Simulation summary

Crystal & Symmetry & System & Functional & Remark & Result \\
\hline
tricarbonyl(1,3-cyclohexadiene)ruthenium adsorbed on hydroxylated α-Al2O3(0001), with 15.3 bridging OH per nm² & - & adsorbed without dissociation, 0.73/nm² & RPBE-D3//r²SCAN+rVV10 & not checked against measurements & adsorption energy (negative if bound) -0.79 eV \\
alpha-quartz SiO$_{2}$ & - & $\mathrm{Pd_{Si}}$ defect, M$_{tot}$ = 2 μ_B at q = 0, M$_{tot}$ = 1 μ_B at q = -1, metastable state at q = 0 & HSE06 & a lower state was found & mass-weighted displacement ΔQ between the charge states (0/-1) 4.01 amu^½ Å; largest displacement of an atom between the charge states (0/-1) 0.32 Å \\
sphalerite-type GaN with In occupying 50% of the cation sublattice & - & unstressed, disorder represented by a single Ga$_{24}$In$_{24}$N$_{48}$ quasirandom cell & r²SCAN+rVV10 & - & effective coordination number of Ga 4.0; mean bond length of Ga 1.966 Å; effective coordination number of In 4.0; mean bond length of In 2.140 Å; effective coordination number of N 3.8; mean bond length of N 2.033 Å \\
low-density a-InGaZnO$_{4}$ (ρ = 4.75 g/cm³) & - & O atom (neighbours Ga at 1.87 Å (which has 4 O), Ga at 2.03 Å (4 O), In at 2.21 Å (5 O), In at 2.28 Å (5 O); 2.63 Å from the defect) at interstitial H (charge -1; as H on metal; nearest metals Ga at 1.6 Å, In at 2.6 Å, Zn at 2.7 Å, In at 3.4 Å and Ga at 3.6 Å) & r²SCAN ΔSCF & not checked against measurements; a learned potential made the glass; usually not the lowest form at this charge; without the cell's charged background, about 0.2 eV higher per unit of positive charge & core-level O 1s binding-energy shift (relative to its element's mean in the defect-free film) 0.33 eV \\
HfO$_{2}$ & #29 & $\mathrm{Si_{Hf}}$ defect, global-minimum configuration found for each charge state & HSE06 & the supercell may bias an open shell's anisotropy; not checked against measurements & change in formation energy at a hydrostatic volume change of -1.5% (charge +1, Fermi level at the valence band top) -50 meV; change in formation energy at a hydrostatic volume change of +1.5% (charge +1, Fermi level at the valence band top) 20 meV; change in formation energy at -2% biaxial strain in the (001) plane (charge +1, Fermi level at the valence band top) -129 meV; change in formation energy at +2% biaxial strain in the (001) plane (charge +1, Fermi level at the valence band top) -77 meV; change in formation energy at -1% strain under uniaxial stress along [100] (charge +1, Fermi level at the valence band top) 54 meV; change in formation energy at +1% strain under uniaxial stress along [100] (charge +1, Fermi level at the valence band top) -82 meV \\
gas-phase negative ion formation via e⁻ + YI$_{2}$ → YI + I⁻ & - & - & ωB97M-V//ωB97X-D3(BJ) & not checked against measurements & thermochemical threshold energy at 0 K 0.51 eV \\
orthorhombic antipolar Hf$_{0.5}$Zr$_{0.5}$O$_{2}$ (space group No. 61, Pbca) containing titanium on 6.25% of its cation sites & - & on a (001) polar-phase template at +2% epitaxial strain, in its own energetically favored orientation, one Hf$_{15}$Zr$_{15}$Ti$_{2}$O$_{64}$ quasirandom configuration & r2SCAN & not checked against measurements & energy relative to the polar Pca21 film -2.2 meV per formula unit \\
bare Cu(111) surface & - & reaction [C4H9S]* + SiH3(NiPr2) → NiPr2* + [C4H9S]SiH3 (SiH3(NiPr2) = (diisopropylamino)silane) at a full inhibitor layer of butanethiol (bound by BuSH → C4H9S* + ½ H2; 6.1 per nm²), 1.48 nm² surface unit cell & optB88-vdW//r²SCAN+rVV10 & not checked against measurements; a surface atom is drawn up, over an unknown barrier; an inhibitor lifts off the surface, over an unknown barrier; from a constrained structure, not a true saddle & transition-state energy (relative to the separated reactants) 2.62 eV; activation barrier (from the adsorbed state) 3.17 eV \\
bare Co(0001) surface & - & reaction [C2H3O2]* + HfCl4 → Cl* + [C2H3O2]HfCl3* at a full inhibitor layer of acetic acid (bound by AcOH → C2H3O2* + ½ H2; 6.8 per nm²), in-plane cell area 1.47 nm², pressure of the gas 10 Pa & transition-state theory on rev-vdW-DF2//r²SCAN+rVV10 & not checked against measurements; from a constrained structure, not a true saddle; the top may be a constrained point on the way into the layer; with estimated vibrations & log10 of the reverse rate constant in s⁻¹ (250 °C) 6.9; log10 of the forward rate per site in s⁻¹, ignoring the reverse reaction (250 °C) 3.8 \\
free pair of neutral silver and bismuth atoms & - & lowest-lying state found, classical elastic scattering, repulsive part of the interaction, vs. relative kinetic energy & scalar-relativistic PBE0 & not checked against measurements & momentum-transfer cross section (at 100 eV) 5.84 Å²; momentum-transfer cross section (at 300 eV) 3.87 Å²; momentum-transfer cross section (at 1000 eV) 2.23 Å²; momentum-transfer cross section (at 3000 eV) 1.25 Å² \\
wurtzite AlN with Li on 2.08% of the cation sites and Hf on 4.17% of the cation sites & - & stress-free, one quasi-random Al45Hf2LiN48 cell & r²SCAN+rVV10 & - & mean Born effective charge of Al (perpendicular to c) 2.55 e; mean Born effective charge of Al (along c) 2.71 e; mean Born effective charge of Hf (perpendicular to c) 3.42 e; mean Born effective charge of Hf (along c) 3.93 e; mean Born effective charge of Li (perpendicular to c) 0.90 e; mean Born effective charge of Li (along c) 0.97 e \\
fluorinated bixbyite In$_{2}$O$_{3}$(111) with 3.4 bridging F per nm², after 1.1 O per nm² were each swapped for 2 F & - & surface unit cell of 1.78 nm² & HSE06//r²SCAN+rVV10 & - & highest occupied level of the slab's upper half (relative to vacuum) -8.08 eV; lowest unoccupied level of the slab's upper half (relative to vacuum) -5.24 eV \\
gaseous ZnH(OMe) & - & name: hydrido(methoxo)zinc & ωB97M-V//ωB97X-D3(BJ) & the ion is at best metastable & Zn 4s share of the extra electron's orbital in the relaxed anion 37 %; H 1s share of the extra electron's orbital in the relaxed anion 19 %; O 2p share of the extra electron's orbital in the relaxed anion 6 %; share of the extra electron's orbital in the relaxed anion that lies outside the free atoms' occupied shells 37 %; root-mean-square radius of the extra electron's orbital in the relaxed anion 2.3 Å \\
wurtzite AlN with 8.33% In on the cation sublattice & - & zero stress, one Al$_{44}$In$_{4}$N$_{48}$ special quasirandom structure (SQS), single-domain & PBEsol & not checked against measurements & piezoelectric constant e33 1.49 C/m²; piezoelectric constant e31 -0.63 C/m²; piezoelectric constant e15 -0.36 C/m²; piezoelectric constant e31,f of a clamped film -1.08 C/m² \\
zinc-blende SiGe & - & $\mathrm{V_{Si}}$ defect, ordered compound, not a random alloy, M$_{tot}$(q = -1) = 3 μB, M$_{tot}$(q = -2) = 2 μB & r²SCAN + one-dimensional multiphonon theory with HSE06 coupling & the spin is unsure; from an extrapolated curve; other routes probably dominate; such values missed their lab check badly, and real capture can be far faster & direct multiphonon capture cross-section at 300 K (hole capture at charge -2) 4e-20 cm² \\
TiN(111) fully covered by NH groups sitting where the next N atoms would be & - & H2 adsorbed, 0.93 nm² surface unit cell & transition-state theory on optB88-vdW//r²SCAN+rVV10 & not checked against measurements & log10 of the rate constant of molecular desorption in s⁻¹ (150 °C) 12.9; log10 of the rate constant of molecular desorption in s⁻¹ (250 °C) 12.9; log10 of the rate constant of molecular desorption in s⁻¹ (350 °C) 12.8; log10 of the rate constant of molecular desorption in s⁻¹ (450 °C) 12.8 \\
gas-phase reaction AlI3 + H2S → AlI2(SH) + HI & - & - & CCSD(T)//PBE0-D3(BJ) & not checked against measurements; the saddle lies below the separated products; the barrier from the reactants' complex may be much higher & activation enthalpy at 298 K (one step, from separated reactants) 20.1 kJ/mol \\
TS3 structure on the Ga–Sb cleavage pathway of Ga(OH)$_{2}$(H$_{2}$O)-SbH$_{2}$ (a molecular model of GaSb) reacting with HCl in water & - & 3 further explicit waters, etchant at 1 mol/L, its parts already together, a path on which the metal first binds the new group; at this point: Ga-O forms and Ga-Sb breaks & B3LYP-D4/C-PCM & - & Ga-Sb distance (bond to the leaving group) 2.703 Å; magnitude of the imaginary frequency 74 cm-1; Ga-O distance (forming bond) 2.883 Å; angle between the forming bond and the bond to the leaving group 165 degrees \\
the gas-phase reaction WF5(NEt2) → WF5 + NEt2 & - & - & a collision-limit estimate on ωB97M-V//PBE0-D3(BJ) & not checked against measurements; unsure, as CCSD(T) disagrees & log10 of an upper bound on the high-pressure rate constant in s⁻¹ (200 °C) -10.7; log10 of an upper bound on the high-pressure rate constant in s⁻¹ (300 °C) -5.3; log10 of an upper bound on the high-pressure rate constant in s⁻¹ (400 °C) -1.4 \\
Ru & #194 & under uniaxial tension along [0001], all other stress components relaxed & r2SCAN & - & Young's modulus (at small strain) 592 GPa \\
pristine (010) facet of Pnma NiSi (smallest lattice constant b) & - & C atom (in CH3; bonded to 3 H, and to Si of the surface; 1.9 Å above the adsorbate-free surface's top heavy atom) of reacted GaMe3 (split into CH3Ga (on Ni and Si) and 2 × CH3 (on Si)), areal coverage of 0.89 per square nanometer & r²SCAN+rVV10 & the thin slab distorts; the surface is metastable, as it has a lower form; other products may be lower & bond length C-H 1.09 Å; bond length C-Si (to the surface) 1.90 Å \\
InF3(01-12) & - & reaction In* + PMe3(g) → In(PMe3)* at a top In atom (originally bonded to 6 F), 1.17 nm² cell & RPBE//r²SCAN+rVV10 & not checked against measurements & reaction energy of the ligand's uptake -0.71 eV \\
TiI$_{2}$_ad + H_ad → TiI_ad + HI_ad on TiSi(210) (Si-terminated, b < c < a) & - & - & harmonic transition-state theory on optB88-vdW//rev-vdW-DF2 & the same calculation in rev-vdW-DF2 missed its lab check on barriers; no saddle, and the path may rise further & log10 of the forward rate constant in s⁻¹ (200 °C, per site at unit coverages) -10.1; log10 of the forward rate constant in s⁻¹ (300 °C, per site at unit coverages) -5.9; log10 of the forward rate constant in s⁻¹ (400 °C, per site at unit coverages) -2.9; log10 of the backward rate constant in s⁻¹ (300 °C, per site at unit coverages) 11.7 \\
O-covered Ir(111) (0.25 ML, fcc sites, 2×2) & - & C atom (bonded to 2 H and 2 C; 4.1 Å above the adsorbate-free surface's top heavy atom) of intact adsorbed Ru(EtCp)2, areal coverage of 0.98 per square nanometer & PBEsol ΔSCF on r²SCAN+rVV10 geometries & its lab check passed, but had no case like this; partly dissociated, with a bond stretched by over 18%; the hole is probably overscreened in this small cell; a charge-transfer final state, so the main line may lie higher & core-level C 1s binding energy (from the Fermi level, calibrated to one measured line) 285.83 eV \\
amorphous Al2SiO5 & - & reaction Si-O + H2O → Si-OH + H-O of one molecule with one Si-O bond, at one 1.6 Å bond picked as typical, with the attacked Si bonded to 4 O, and the leaving O to 2 Si at an angle of 137° to the bond & r²SCAN+rVV10 & a learned potential made the glass & calculated gap of the cell at Γ (before the molecule comes) 4.51 eV; calculated gap of the cell at Γ (with the molecule beside it, before it reacts) 4.49 eV \\
Cu$_{2}$Al$_{3}$ & #164 & single Al self-diffusion hop by the vacancy mechanism, Al(1a) → Al(2d) jump, d = 2.94 Å, fractional displacement (0.33, 0.67, 0.35) & r²SCAN + a wind-force scattering model & this method missed its lab check; the calculated sign isn't robust & electron-wind coefficient K, the wind's effective charge times the resistivity (negative if pushed along the electron flow) (current along the jump) -15 μΩ cm; electron-wind coefficient K, the wind's effective charge times the resistivity (negative if pushed along the electron flow) (current along c) -4 μΩ cm; electron-wind coefficient K, the wind's effective charge times the resistivity (negative if pushed along the electron flow) (current across c) -22 μΩ cm \\
zinc-doped ZrO$_{2}$ in the polar Pca2_1 phase, Zn on 9.38% of cation sites with compensating V_O on 4.69% of O sites & - & unstressed, one Zr$_{29}$Zn$_{3}$O$_{61}$ SQS, uniform polarization inversion, SA-type oxygen displacement across the cation planes, Pbcm structure on the path & r²SCAN+rVV10 & - & mean travel of the anions relative to the cations 0.769 Å; effective charge of an anion over its travel -1.99 e \\
gas-phase dissociation SiMe3(StBu) → SiMe3 + StBu & - & - & ωB97M-V//ωB97X-D3(BJ) & not checked against measurements & bond dissociation energy at 0 K 3.92 eV \\
gaseous MoCl5(AsH3)⁺ & - & triplet, in loosely held pieces, cation of: (arsine)pentachloromolybdenum & ωB97X-D3(BJ) & - & Hirshfeld charge on the Mo atom 0.62 e; least positive Hirshfeld charge on one Cl atom -0.16 e; most positive Hirshfeld charge on one Cl atom 0.07 e; Hirshfeld spin population on the Mo atom 1.54; lowest Hirshfeld spin population on one Cl atom 0.00; highest Hirshfeld spin population on one Cl atom 0.12 \\
fluorite-type CoSi2 & Fm-3m & Zr on Co's site & PBEsol & not checked against measurements & change in formation energy at a hydrostatic volume change of -1.5% 299 meV; change in formation energy at a hydrostatic volume change of +1.5% -295 meV; change in formation energy at -2% biaxial strain in the (001) plane in the most favourable orientation -2 meV; change in formation energy at +2% biaxial strain in the (001) plane in the most favourable orientation -931 meV; change in formation energy at -1% strain under uniaxial stress along [100] in the most favourable orientation -150 meV; change in formation energy at +1% strain under uniaxial stress along [100] in the most favourable orientation -141 meV \\
P42/nmc-phase ZrO$_{2}$ whose cation sites are 3.12% Ba and whose O sites are 1.56% vacant, the vacancies compensating the dopant & - & unstressed, disorder represented by a single Zr$_{31}$BaO$_{63}$ quasirandom cell & r²SCAN+rVV10 & - & mean Bader charge of Ba 1.53 e; mean Bader charge of Zr 2.69 e; mean Bader charge of O -1.35 e \\
tetragonal PbTiO$_{3}$(001) film (space group P4mm) between two short-circuited RuO$_{2}$-terminated SrRuO$_{3}$(001) electrodes & - & 17 cation planes thick, ending in PbO, cubic perovskite SrRuO3 strained to fit the film, abrupt single-domain model, planes counted from the interface that the polarization points away from & r²SCAN+rVV10 & not checked against measurements & density of states at the Fermi level in cation plane 13 4.7e-05 per eV per cation; density of states at the Fermi level in cation plane 14 0.0014 per eV per cation; density of states at the Fermi level in cation plane 15 0.0029 per eV per cation; density of states at the Fermi level in cation plane 16 0.026 per eV per cation; density of states at the Fermi level in cation plane 17 0.11 per eV per cation \\